baddeleyite (zirconia), strontium-on-zirconium substitution adjacent to a carbon-on-oxygen substitution (Sr_Zr–C_O), q = -2, 4-fold coordinated O site, host O–Zr bond lengths 2.15–2.27 Å by r2SCAN → O Bader charge (one atom, 2.4 Å from the defect center) -1.35 e, O Bader charge (one atom, 2.5 Å from the defect center) -1.34 e, Zr Bader charge (one atom, 2.5 Å from the defect center) 2.46 e, Zr Bader charge (one atom, 2.6 Å from the defect center) 2.48 e, O Bader charge (one atom, 2.7 Å from the defect center) -1.19 e, Zr Bader charge (one atom, 2.9 Å from the defect center) 2.57 e
hydroxylated wurtzite ZnO(10-10), with 3.0 terminal OH, 3.0 bridging OH and 3.0 H2O per nm², surface O atom (bonded to H and 3 Zn; donating an H bond to O; 1.7 Å below the adsorbate-free surface's top heavy atom) beside reacted acetic acid (split into C2H3O2 (on Zn) and H (on O)), coverage 0.75 per nm² by r2SCAN on r2SCAN+rVV10 geometries (remark: other products may be lower) → Bader atomic charge q(O) in the electronic ground state -1.34 e, q_Bader(O) with the core hole (hole charge included) -0.86 e